{"formula": "Pt10Mg5Si16", "sg": "#216", "xc": "DFT-r2SCAN", "average on-site force constant of Mg [N/m]": 62, "average on-site force constant of Pt [N/m]": 189, "average on-site force constant of Si [N/m]": 183}